First-principles data

## Rh₃PdGe₄ in Pm
r²SCAN results
EFG Vzz (Pd): 6.09 ×10²¹ V/m²
(Vxx − Vyy)/Vzz at the Pd site: 0.25
Pd NQCC (absolute value): 97.2 MHz
highest nuclear quadrupole resonance frequency of palladium: 28.8 MHz

## Sn₂TaNbSe₄ in P6̄m2
r²SCAN results
EFG Vzz (Sn): 14.1 ×10²¹ V/m²
(Vxx − Vyy)/Vzz at the Sn site: 0.00
EFG Vzz (Ta): -11.3 ×10²¹ V/m²
(Vxx − Vyy)/Vzz at the Ta site: 0.00
Ta NQCC (absolute value): 863 MHz
highest nuclear quadrupole resonance frequency of tantalum: 185 MHz

## Ba2O(SO4) in C2/m
r²SCAN results
EFG Vzz (S): -0.86 ×10²¹ V/m²
(Vxx − Vyy)/Vzz at the S site: 0.55
S NQCC (absolute value): 1.45 MHz
highest nuclear quadrupole resonance frequency of sulfur: 0.759 MHz

## BaFeAsO in P4/nmm
r²SCAN results
EFG Vzz (As): -4.17 ×10²¹ V/m²
(Vxx − Vyy)/Vzz at the As site: 0.01
As NQCC (absolute value): 31.4 MHz
highest nuclear quadrupole resonance frequency of arsenic: 15.7 MHz
EFG Vzz (O): -0.97 ×10²¹ V/m²
(Vxx − Vyy)/Vzz at the O site: 0.00

## Y2Fe3Co in R-3m
r²SCAN results
EFG Vzz (Y): -1.30 ×10²¹ V/m²
(Vxx − Vyy)/Vzz at the Y site: 0.00
EFG Vzz (Fe): -5.17 ×10²¹ V/m²
(Vxx − Vyy)/Vzz at the Fe site: 0.30
EFG Vzz (Co): -3.44 ×10²¹ V/m²
(Vxx − Vyy)/Vzz at the Co site: 0.00

## NiPS₃ (nickel phosphorus trisulfide) in R3̄
r2SCAN+rVV10 results
EFG Vzz (S): 17.5 ×10²¹ V/m²
(Vxx − Vyy)/Vzz at the S site: 0.06
S NQCC (absolute value): 29.3 MHz
highest nuclear quadrupole resonance frequency of sulfur: 14.7 MHz

## La₂SnBi₆ in C2/m
r2SCAN+rVV10 results
EFG Vzz (La): 2.53 ×10²¹ V/m²
(Vxx − Vyy)/Vzz at the La site: 0.94
La NQCC (absolute value): 12.6 MHz
highest nuclear quadrupole resonance frequency of lanthanum: 2.44 MHz
EFG Vzz (Sn): 27.4 ×10²¹ V/m²
(Vxx − Vyy)/Vzz at the Sn site: 0.25

## KMnCrCl₆ in P3̄1c
r2SCAN+U+rVV10 results
EFG Vzz (K): -1.15 ×10²¹ V/m²
(Vxx − Vyy)/Vzz at the K site: 0.00
K NQCC (absolute value): 1.67 MHz
highest nuclear quadrupole resonance frequency of potassium: 0.835 MHz
EFG Vzz (Mn): 0.86 ×10²¹ V/m²
(Vxx − Vyy)/Vzz at the Mn site: 0.00

## Ti₂CuBi₃ in P4̄m2
r²SCAN results
EFG Vzz (Ti): -0.23 ×10²¹ V/m²
(Vxx − Vyy)/Vzz at the Ti site: 0.65
Ti NQCC (absolute value): 1.35 MHz
highest nuclear quadrupole resonance frequency of titanium: 0.277 MHz
EFG Vzz (Cu): 0.97 ×10²¹ V/m²
(Vxx − Vyy)/Vzz at the Cu site: 0.00

## Hf₂TaAl in P4/mmm
r²SCAN results
EFG Vzz (Hf): -16.7 ×10²¹ V/m²
(Vxx − Vyy)/Vzz at the Hf site: 0.40
Hf NQCC (absolute value): 1358 MHz
highest nuclear quadrupole resonance frequency of hafnium: 286 MHz
EFG Vzz (Ta): -13.9 ×10²¹ V/m²
(Vxx − Vyy)/Vzz at the Ta site: 0.00

## C₁₄H₁₀O₂N₂Cl₂ in P1̄
r2SCAN+rVV10 results
EFG Vzz (O): -14.8 ×10²¹ V/m²
(Vxx − Vyy)/Vzz at the O site: 0.42
O NQCC (absolute value): 9.13 MHz
highest nuclear quadrupole resonance frequency of oxygen: 2.65 MHz
EFG Vzz (N): -9.19 ×10²¹ V/m²
(Vxx − Vyy)/Vzz at the N site: 0.94

## Rb₂SnAs₂S₆ in P3̄
r2SCAN+rVV10 results
EFG Vzz (Rb): -0.66 ×10²¹ V/m²
(Vxx − Vyy)/Vzz at the Rb site: 0.00
Rb NQCC (absolute value): 2.14 MHz
highest nuclear quadrupole resonance frequency of rubidium: 1.07 MHz
EFG Vzz (Sn): -1.46 ×10²¹ V/m²
(Vxx − Vyy)/Vzz at the Sn site: 0.00

## Y8AsTe3S3 in R-3m
r2SCAN+rVV10 results
EFG Vzz (S): 0.39 ×10²¹ V/m²
(Vxx − Vyy)/Vzz at the S site: 0.10
S NQCC (absolute value): 0.650 MHz
highest nuclear quadrupole resonance frequency of sulfur: 0.325 MHz

## Cu₃Ag in Cmmm
r²SCAN results
EFG Vzz (Ag): -0.42 ×10²¹ V/m²
(Vxx − Vyy)/Vzz at the Ag site: 0.93

## CaAuGa in Imm2
r²SCAN results
EFG Vzz (Ga): 1.16 ×10²¹ V/m²
(Vxx − Vyy)/Vzz at the Ga site: 0.89
Ga NQCC (absolute value): 4.81 MHz
highest nuclear quadrupole resonance frequency of gallium: 2.71 MHz

## TiVO₃ in R3̄
r2SCAN+U results
EFG Vzz (Ti): 1.81 ×10²¹ V/m²
(Vxx − Vyy)/Vzz at the Ti site: 0.00
Ti NQCC (absolute value): 10.8 MHz
highest nuclear quadrupole resonance frequency of titanium: 2.32 MHz
EFG Vzz (V): 0.61 ×10²¹ V/m²
(Vxx − Vyy)/Vzz at the V site: 0.00

## CrB₆H₁₆ in P1̄
r2SCAN+rVV10 results
EFG Vzz (Cr): -2.67 ×10²¹ V/m²
(Vxx − Vyy)/Vzz at the Cr site: 0.99
Cr NQCC (absolute value): 9.68 MHz
highest nuclear quadrupole resonance frequency of chromium: 5.58 MHz

## Ta₄Pt₅Zn in P4/mmm
r²SCAN results
EFG Vzz (Zn): -0.02 ×10²¹ V/m²

## Y₂Fe₃Si₅ in P4/mnc
r²SCAN results
EFG Vzz (Y): 4.32 ×10²¹ V/m²
(Vxx − Vyy)/Vzz at the Y site: 0.45

## CsNaAu in I4/mmm
r²SCAN results
EFG Vzz (Cs): -3.59 ×10²¹ V/m²
(Vxx − Vyy)/Vzz at the Cs site: 0.00
Cs NQCC (absolute value): 0.298 MHz
highest nuclear quadrupole resonance frequency of cesium: 0.064 MHz
EFG Vzz (Na): -1.48 ×10²¹ V/m²
(Vxx − Vyy)/Vzz at the Na site: 0.17

## Y3Pd2Zn in P4/mmm
r²SCAN results
EFG Vzz (Pd): -1.74 ×10²¹ V/m²
(Vxx − Vyy)/Vzz at the Pd site: 0.00
Pd NQCC (absolute value): 27.8 MHz
highest nuclear quadrupole resonance frequency of palladium: 8.33 MHz
EFG Vzz (Zn): 1.85 ×10²¹ V/m²
(Vxx − Vyy)/Vzz at the Zn site: 0.00

## ScZr₂Ag in P4mm
r²SCAN results
EFG Vzz (Sc): 0.10 ×10²¹ V/m²
(Vxx − Vyy)/Vzz at the Sc site: 0.00
Sc NQCC (absolute value): 0.547 MHz
highest nuclear quadrupole resonance frequency of scandium: 0.117 MHz
EFG Vzz (Ag): -4.05 ×10²¹ V/m²
(Vxx − Vyy)/Vzz at the Ag site: 0.00

## CrCo₅ in C2/m
r²SCAN results
EFG Vzz (Cr): -0.64 ×10²¹ V/m²
(Vxx − Vyy)/Vzz at the Cr site: 0.57
Cr NQCC (absolute value): 2.33 MHz
highest nuclear quadrupole resonance frequency of chromium: 1.23 MHz

## SrEuI4 in P2/m
r2SCAN+rVV10 results
EFG Vzz (Sr): 1.08 ×10²¹ V/m²
(Vxx − Vyy)/Vzz at the Sr site: 0.08
Sr NQCC (absolute value): 7.98 MHz
highest nuclear quadrupole resonance frequency of strontium: 1.33 MHz
EFG Vzz (Eu): 2.06 ×10²¹ V/m²
(Vxx − Vyy)/Vzz at the Eu site: 0.02